DFT results

Formula & Symmetry & System & Functional & Remark & Result \\
\hline
β-ZrF4(100) & - & reaction Zr(NH2)2* + 2 F* → Zr vacancy + ZrF2(NH2)2(g) at a top Zr atom (originally bonded to 6 F), 1.54 nm² cell & rev-vdW-DF2//r2SCAN+rVV10 & not checked against measurements; a state may be metastable & energy required for desorption of the etch product 3.29 eV \\
lone Sr atom on a substrate-free pristine 1H-MoS$_2$ single layer & - & at the transition state for passing through & r2SCAN+rVV10 & - & structural deformation energy of the sheet 11.12 eV \\
amorphous In-Ga-Zn-O (In:Ga:Zn = 2:3:1) & - & O atom (bonded to 3 In and 1 Ga; 3.33 Å from the defect) at interstitial H (charge +1; as a hydroxyl; nearest metals Ga at 2.4 Å, Ga at 2.7 Å, In at 2.7 Å, Zn at 2.8 Å and Ga at 2.9 Å) & LAK on r2SCAN geometries & such values missed their lab check; a learned potential made the glass & ¹⁷O quadrupole coupling constant (C_Q) -1.86 MHz \\
second intermediate in the aqueous cleavage of the Si-Si bond of SiH(OH)-Si on an edge of a ten-atom cage cut from silicon and capped with H, as on a (100) face (a cluster model of silicon) by HF & - & 3 further explicit waters, etchant at 1 mol/L, associative path; at this point: with the bond broken and a new group on the center & B3LYP-D4/C-PCM & - & Si–Si distance to the leaving group 4.247 Å; internuclear separation R(Si–F) of the new bond 1.636 Å; angle between the newly bound group and the leaving group at the reaction center 111 ° \\
ion-pair production in the gas phase (e + (CH$_2$SiH$_3$)$_2$ → SiH$_3$CH$_2$CH$_2$⁺ + SiH$_3$⁻ + e) & - & parent molecule: 1,4-disilabutane & CCSD(T)//ωB97X-D3(BJ) & not checked against measurements & 0 K thermochemical threshold energy 9.15 eV \\
the reaction MoH(Cp)* → MoH* + (Cp)* on Mo(111) & - & - & r2SCAN+rVV10//rev-vdW-DF2 & the same calculation in rev-vdW-DF2 missed its lab check & activation energy (E$_a$) relative to the adsorbed reactant state 1.05 eV \\
BN & #216 & nitrogen vacancy (VN), charge 0, spin 1/2, about D2d symmetry, nucleus: B with 4 N at 1.56 Å, 2.52 Å from the atom with the most spin, mean of 8 alike & DD-PBE0 on HSE06 geometries & - & a$_{iso}$(¹¹B) 7.49 MHz; axial part b of the boron-11 hyperfine tensor (where A∥ = a + 2b) 0.98 MHz; ¹¹B quadrupolar coupling constant C$_Q$ 0.06 MHz; spin density integrated over the atom's Voronoi cell 0.008 electrons \\
amorphous InGaZnO4 (cooled at 3 K/ps) & - & O atom (bonded to 1 In and 2 Ga; 3.16 Å from the defect) at an O vacancy (charge 0; the missing O was bonded to 2 Ga and 2 Zn; nearest metals Ga at 1.5 Å, Zn at 1.8 Å, Zn at 1.9 Å, Ga at 2.4 Å and Zn at 3.5 Å) & HSE06 on r2SCAN geometries & such values missed their lab check; a learned potential made the glass; the sign means little, as η is near 1 & ¹⁷O quadrupole coupling constant (C_Q) 4.83 MHz \\
the aqueous cleavage of the Si-N bond of Si(NH2)3-NH2 (a cluster model of silicon nitride) by water (helped by F⁻) & - & 3 further explicit waters, etchant at 1 mol/L, associative path & r2SCAN-D4/SMD//B3LYP-D4 & this method missed its lab check & Gibbs free energy of the reactant complex relative to the separated reactants at 25 °C 13.8 kJ mol⁻¹; Gibbs free energy of the first transition state (Si-O bond formation) relative to the separated reactants at 25 °C 80.7 kJ mol⁻¹; ΔG$_{IM}$ relative to the sum of the isolated reactants (adduct intermediate, T = 25 °C) 1.9 kJ mol⁻¹; ΔG(isolated reactants → transition state 2) for cleavage of the Si–N bond at 25 °C 15.6 kJ mol⁻¹; ΔG(separated reactants → product complex) at 25 °C -33.5 kJ mol⁻¹ \\
polar orthorhombic HfO$_2$ with Ce substituting for 6.25% of the cations & - & (001) film at -2% biaxial strain, one quasi-random Hf30Ce2O64 cell, uniform polarization reversal with oxygen crossing the cation planes, through Pbcm & DFT (LDA) & not checked against measurements & ferroelectric switching barrier 138.7 meV per formula unit; relative energy of the reversed state (initial state = 0, dopants not redistributed) -0.2 meV per formula unit; P$_s$ = ΔP/2 along the c axis 69.4 μC/cm² \\
a Si dangling bond (backed by three O) near the interface of SiO2 on Si(001) (model 2) & - & 2.6 Å into the amorphous SiO2 from interface 1, total charge 0, reaction: Si• + H2 → Si-H + H & LC-ωPBE & one path at one site in one model; the products have a lower arrangement; the same calculation in HSE06 missed its lab check & activation energy for the reverse reaction, E$_a$,r 0.38 eV \\
gas-phase dissociative ionization e⁻ + SiMe3(NMe2) → SiMe2(NMe2)⁺ + CH3 + 2 e⁻ & - & - & r2SCAN-D4//ωB97X-D3(BJ) & not checked against measurements & 0 K thermochemical threshold energy 9.04 eV \\